First-principles data

Within r2SCAN meta-GGA, monoclinic Ba2Co5Ge4 (space group No. 12) is found to have an elastic modulus c44 of 48.4 GPa, an elastic modulus c55 of 25.3 GPa, an elastic modulus c66 of 30.2 GPa, an elastic modulus c15 of -5.6 GPa, an elastic modulus c25 of -7.6 GPa and an elastic modulus c35 of 10.5 GPa. triclinic C7H5NO5Sr (space group No. 2) was studied in r2SCAN+rVV10 shifted to the HSE06 gap, where its real part of the refractive index at 589 nm with the electric field 41° off the a axis equals 1.55, its real part of the refractive index at 589 nm with the electric field 37° off the b axis equals 1.93 and its refractive index at 589 nm at 36° to the c axis equals 1.97. tetragonal CaMn2Ge2 (space group No. 139) was studied in r2SCAN meta-GGA, where its plasma energy equals 1.37 eV, its RMS Fermi velocity equals 2.43 ×10⁵ m/s, its product of electrical resistivity ρ and carrier mean free path λ equals 66.8 ×10⁻¹⁶ Ω m², its smallest principal plasma frequency equals 1.29 eV, its highest plasma frequency ωp in any direction equals 1.41 eV and its ρ0λ along the best axis equals 63.9 ×10⁻¹⁶ Ω m². trigonal Ce2ONS (space group No. 156) was studied in HSE06 hybrid DFT, where its magnitude of the largest Ce magnetic moment within atomic spheres equals 0.87 Bohr magnetons. rhombohedral (H3O)Cl (space group No. 160) was studied in r2SCAN+rVV10, where its enthalpy of formation equals -0.97 eV/atom. Within r2SCAN+rVV10, K5CoO2Se (space group P4/mmm) is found to have an n-type DOS effective mass of 1.4 m_0, an effective conduction band density of states (300 K) of 4.3e+19 cm^-3, a ΔE to next CB (same spin) of 0.00 eV, a valence-band hole effective mass of 25 m_0, a density-of-states mass md* for holes of 12 m_0 and a 300 K effective density of valence-band states NV of 1e+21 cm^-3. triclinic MnCr3P6Te2O24 (space group No. 1) was studied in r2SCAN+U, where its mean Bader atomic volume of manganese equals 10.2 Å3, its mean Bader atomic volume of chromium equals 7.7 Å3, its mean Bader atomic volume of phosphorus equals 2.9 Å3, its mean Bader atomic volume of tellurium equals 19.7 Å3 and its mean Bader atomic volume of oxygen equals 15.0 Å3. cubic Fr2NaAcBr6 (space group No. 225) was studied in r2SCAN+rVV10, where its energy spacing of the two uppermost valence bands equals 0.00 eV. Within r2SCAN meta-GGA, YRhPdSn (space group F-43m) is found to have an unscreened free-carrier plasma energy ħω_p of 5.06 eV, a first (lowest) plasmon energy of 13.56 eV, a plasmonic quality factor −ε1/ε2 at 633 nm of 0.17, an absorptance averaged over the solar spectrum in the opaque limit of 46 %, a visible light transmittance of a 10 nm film of 39 % and a mean imaginary part of the interband dielectric function from 800 to 2500 nm of 19. Within r2SCAN+rVV10, trigonal Sn2Sb2Te5 (space group No. 164) is found to have a Fermi-level DOS projected onto Sn 5s orbitals (per eV per Sn atom) of 0.017, a Fermi-level DOS projected onto Sn 5p orbitals (per eV per Sn atom) of 0.024, a Fermi-level DOS projected onto Sb 5s orbitals (per eV per Sb atom) of 0.003, a Fermi-level DOS projected onto Sb 5p orbitals (per eV per Sb atom) of 0.14, a Fermi-level DOS projected onto Te 5s orbitals (per eV per Te atom) of 0.006 and a Fermi-level DOS projected onto Te 5p orbitals (per eV per Te atom) of 0.046. rhombohedral Ba2NiGa (space group No. 160) was studied in r2SCAN+rVV10, where its D_calc equals 4.77 g/cm3. Within r2SCAN+rVV10, C15H8Co2MoO8 (space group P-1) is found to have a V/N of 11.7 Å^3/atom. Within r2SCAN meta-GGA, rhombohedral Ba2Pt6SiAs (space group No. 166) is found to have a shear elastic modulus of 33.2 GPa, a modulus of elasticity in tension of 91.2 GPa, a Poisson's coefficient ν of 0.38, a D_calc of 12.1 g/cm3, a K of 122 GPa and an elastic anisotropy (universal index) of 0.87. orthorhombic tungstia (space group No. 63) was studied in r2SCAN meta-GGA, where its effective mass of holes in the c direction equals 1.5 m_0, its hole mass along the b-axis equals 1.7 m_0 and its a-axis hole mass mh,a equals 1.9 m_0. Ca8CuAg2 (space group Cm) was studied in r2SCAN meta-GGA, where its distance between the nearest calcium and silver atoms equals 3.01 angstrom and its distance between the nearest calcium and copper atoms equals 3.06 angstrom. Within r2SCAN meta-GGA, rhombohedral Cs2YCd3F12 (space group No. 166) is found to have a V/N of 20.1 Å^3/atom. monoclinic Gd3Si2S8Cl (space group No. 15) was studied in r2SCAN meta-GGA, where its distance between the nearest silicon and sulfur atoms equals 2.11 angstrom, its distance between the nearest gadolinium and chlorine atoms equals 2.63 angstrom and its distance between the nearest gadolinium and sulfur atoms equals 2.84 angstrom. Within r2SCAN meta-GGA, monoclinic LaNi9Si3 (space group No. 12) is found to have an intensity reflection coefficient at 450 nm of 52 %, an intensity reflection coefficient at 550 nm of 59 %, an intensity reflection coefficient at 633 nm of 60 % and an intensity reflection coefficient at 650 nm of 61 %. RbErBeF6 (space group P21/m) was studied in r2SCAN meta-GGA (remark: 4f levels left out), where its formation energy relative to the convex hull equals 0.0 meV atom⁻¹ and its D_calc equals 5.17 g/cm3. Within r2SCAN meta-GGA, monoclinic Mg17CuZn11 (space group No. 8) is found to have an enthalpy of formation of -0.07 eV/atom. monoclinic FeAu2ScO6 (space group No. 15) was studied in r2SCAN+U, where its B/G ratio equals 3.18, its longitudinal sound velocity vL equals 5.06 km/s, its speed of sound (transverse waves) equals 2.38 km/s, its average sound speed v_avg equals 2.68 km/s, its Debye temperature θD equals 346 K and its minimum lattice thermal conductivity κ_min equals 1.0 W m⁻¹ K⁻¹. rhombohedral Ba4PbCl10 (space group No. 166) was studied in HSE06 hybrid DFT, where its calculated minimum direct band gap equals 5.56 eV, its calculated band-gap energy (incl. SOC) equals 4.52 eV and its calculated lowest direct bandgap including spin-orbit interaction equals 4.81 eV. Within r2SCAN meta-GGA, tetragonal PaRhIn5 (space group No. 123) is found to have a Fermi-level DOS projected onto Pa 6d orbitals (per eV per Pa atom) of 0.37, a Fermi-level DOS projected onto Pa 5f orbitals (per eV per Pa atom) of 2.16, a Fermi-level DOS projected onto Rh 4d orbitals (per eV per Rh atom) of 0.27, a Fermi-level DOS projected onto In 5s orbitals (per eV per In atom) of 0.040 and a Fermi-level DOS projected onto In 5p orbitals (per eV per In atom) of 0.21. Within r2SCAN meta-GGA, hexagonal LaHfAu2Ga2 (space group No. 187) is found to have a ρλ along the worst axis of 32.7 ×10⁻¹⁶ Ω m² and a current spin polarisation P of -4 %. YAu2O4 (space group C2/c) was studied in r2SCAN meta-GGA, where its n-type DOS effective mass equals 4.3 m_0, its effective conduction band density of states (300 K) equals 2.2e+20 cm^-3, its ΔE to next CB (same spin) equals 0.00 eV, its valence-band hole effective mass equals 8.0 m_0, its density-of-states mass md* for holes equals 9.2 m_0 and its 300 K effective density of valence-band states NV equals 7e+20 cm^-3. Ba6Bi4O (space group P4/mnc) was studied in r2SCAN+rVV10, where its elastic modulus c11 equals 52.4 GPa, its elastic modulus c12 equals 18.4 GPa, its elastic modulus c13 equals 15.2 GPa, its elastic modulus c33 equals 55.3 GPa, its elastic modulus c44 equals 18.5 GPa and its elastic modulus c66 equals 23.0 GPa. PdAu15 (space group P-6m2) was studied in r2SCAN meta-GGA, where its unscreened free-carrier plasma energy ħω_p equals 7.70 eV, its first (lowest) plasmon energy equals 22.42 eV, its plasmonic quality factor −ε1/ε2 at 633 nm equals 1.3, its absorptance averaged over the solar spectrum in the opaque limit equals 24 %, its visible light transmittance of a 10 nm film equals 41 % and its spectral width of the indefinite-permittivity range equals 0.00 eV. rhombohedral EuLuSe2 (space group No. 166) was studied in r2SCAN meta-GGA, where its net magnetization equals 0.00 μ_B/atom. tetragonal CuMnS2 (space group No. 122) was studied in HSE06 hybrid DFT, where its calculated spin-resolved band gap (one channel) equals 3.19 eV. Within r2SCAN+rVV10, triclinic C10H16N4O8P2 (space group No. 2) is found to have an average electron effective mass of 20.00 m_0. triclinic C12H14O2S (space group No. 2) was studied in r2SCAN+rVV10, where its average electron effective mass equals 5.30 m_0. SrIn2Ga2 (space group I4/mmm) was studied in r2SCAN meta-GGA, where its D_calc equals 5.95 g/cm3.